Computed values

- 2H-MoSe2 (space group P63/mmc) with As replacing 2.08% of the Se atoms (6.7×10²⁰ cm⁻³), non-SOC calculation, bulk layered phase, ordered array of charge-neutral dopants, undoped lattice constants from r2SCAN+rVV10: LAK on r2SCAN+rVV10 geometries (remark: the same calculation in HSE06 missed its lab check; the sampled k-points may miss some valleys) optical effective mass of the holes 1.03 m_e, unscreened plasma energy 0.949 eV
- amorphous HfO2 network, reaction Hf-O + H2O → Hf-OH + H-O of one molecule with one Hf-O bond, one representative bond of length 2.21 Å between the attacked Hf (bound to 6 O) and the departing O (bound to 4 Hf, at 92°, 97° and 121° to the bond): r2SCAN+rVV10 (remark: this method missed its lab check on reaction energies; a learned potential made the glass; other bonds change too; the search is unsure in glasses with a metal) reaction energy (from the free gas and the empty glass, negative if favourable) 1.01 eV
- aqueous conversion of [Ti(C6H7O7)(OH)(H2O)3]²⁺ (distorted octahedral, singlet, ligand bound by 1 alcohol O and 1 carboxyl O, protonated at carboxyl O ×3) to [Ti(C6H8O7)(OH)2(H2O)3]²⁺ (octahedral, singlet, ligand bound by 1 carboxyl O, protonated at alcohol O and carboxyl O ×3), balanced by liquid water; ligand, in any protonation state: citrate: r2SCAN-D4/SMD//B3LYP-D4 with no outer waters (remark: not checked against measurements) standard Gibbs energy change at 25 °C 33.8 kJ/mol
- hydrogen-passivated (2×1) reconstruction of the germanium (001) surface, outside the reaction site, reaction SiH2* → Si* + H2(g) (elimination from an adsorbed fragment; the group's H leaves with one of its own H atoms) bridging the two atoms of one dimer (Ge and Ge), 2.56 nm² supercell: HSE06-D3(BJ)//r2SCAN+rVV10 with a CCSD(T) cluster correction (remark: not checked against measurements) reaction energy (to the separated products) 1.37 eV, reaction energy (to the adsorbed products, before desorption) 1.33 eV, desorption energy of the gaseous product 0.04 eV
- tantalum(V) nitride (Ta3N5) in Cmcm, lithium interstitial, μ_i = μ_i(pure element) for every species: r2SCAN with HSE06 band edges (remark: a lower state may be missing; not checked against measurements) formation energy with Fermi level in mid gap -2.05 eV, most stable charge with Fermi level in mid gap 1 e
- polar orthorhombic Hf0.5Zr0.5O2 (space group Pca2_1) with 12.5% of the cations replaced by Ga and 12.5% by Nb, zero stress, single Hf12Zr12Ga4Nb4O64 SQS cell, homogeneous polarization switching with polar and spacer layers interchanged: r2SCAN+rVV10 (remark: another path to the same state is lower) volume per cation site (at the transition state) 34.47 Å³, computed band gap (at the transition state) 3.77 eV
- gallium(III) arsenide (GaAs), Mn_i diffusion, path: the lowest for long-range travel, charge +2: r2SCAN meta-GGA migration barrier 0.70 eV
- SF6 on Si(100)-(2×1) with each dimer atom capped by a single Cl, non-dissociative adsorption, θ = 0.85 nm⁻²: HSE06-D3//r2SCAN+rVV10 (remark: not checked against measurements) adsorption energy (negative if bound) -0.17 eV
- 2H-WSe2 (space group P63/mmc) with P replacing 1.56% of the Se atoms (5.0×10²⁰ cm⁻³), non-SOC calculation, bulk layered phase, ordered array of charge-neutral dopants, undoped lattice constants from r2SCAN+rVV10: LAK on r2SCAN+rVV10 geometries (remark: not checked against measurements; the sampled k-points may miss some valleys) Fermi level below the valence band edge (undoped host with as many holes in jellium) 0.265 eV
- substitutional chlorine impurity (Cl_O) in amorphous In-Ga-Zn-O of composition In:Ga:Zn = 10:1:1, charge -1, as a chloride ion, with two electrons trapped near it, with Cl bonded to Zn at 2.41 Å, In at 2.55 Å, In at 2.65 Å, In at 2.89 Å: r2SCAN meta-GGA (remark: a learned potential made the glass; in a larger cell the conduction band may take its electrons) highest harmonic wavenumber of the defect's atoms, with the host held 248 cm-1, Bader charge of that Cl -0.64 e
- gas-phase dissociative ionization e⁻ + dmap → (CH3)2NCH2C(O)CH3 + H⁺ + 2 e⁻, parent molecule: 1-dimethylamino-2-propoxyl radical: B2GP-PLYP-D3(BJ)//ωB97X-D3(BJ) (remark: not checked against measurements) thermochemical threshold energy at 0 K 14.04 eV
- cleavage of chlorine from surface-bound SiHCl3, with SiHCl2 and Cl both staying adsorbed, on CoSi2(111) terminated by silicon: harmonic transition-state theory on RPBE//rev-vdW-DF2 log10 of the backward rate constant in s⁻¹ (300 °C, per site at unit coverages) -1.8, log10 of the reaction probability per collision from the gas (300 °C) -17.5
- Si(110) surface with its remaining dangling bonds terminated by H, reaction GeH3* + H* → GeH2* + H2(g) (elimination from an adsorbed fragment; the group's H leaves with the other site's H) at two bonded surface atoms (Ge-GeH3 and Ge-H), 1.25 nm² supercell: rev-vdW-DF2//r2SCAN+rVV10 (remark: not checked against measurements; the path's product lies well above the lowest) reaction energy (to the separated products) 1.45 eV, reaction energy (to the adsorbed products, before desorption) 1.39 eV, desorption energy of the gaseous product 0.06 eV
- the aqueous cleavage of the Si-O bond of Si(OH)3-OAs(OH)2 (a cluster model of arsenic-doped oxide) by HF2⁻, 3 further explicit waters, etchant at 1 mol/L, associative path: LC-ωPBE-D3(BJ)/SMD//B3LYP-D4 (remark: this method missed its lab check) Gibbs energy of the product complex relative to the separated reactants (25 °C) 5.7 kJ/mol
- tantalum metal (Ta) in Im-3m, free-standing (110) slab, 2.34 nm thick,, d = 10 ML, current parallel to [001], T = 300 K: r2SCAN meta-GGA (remark: not checked against measurements) ballistic conductance per width 49.8 G₀/nm, ballistic conductance per cross-sectional area 1.65 ×10¹⁵ S/m², ratio to the bulk's ballistic conductance per area 0.936, ratio to the bulk's conductivity (at the same constant relaxation time) 0.846
- amorphous InGaZnO4 with a low mass density of 4.75 g cm⁻³, O atom (bonded to 1 Ga and 2 Zn; 3.46 Å from the defect) at an O vacancy (charge 0; the missing O was bonded to 2 In and 1 Zn; nearest metals Zn at 1.6 Å, In at 1.9 Å, In at 2.5 Å, Ga at 3.0 Å and Ga at 3.5 Å): HSE06 on r2SCAN geometries (remark: such values missed their lab check; a learned potential made the glass) quadrupole coupling C_Q of ¹⁷O 4.92 MHz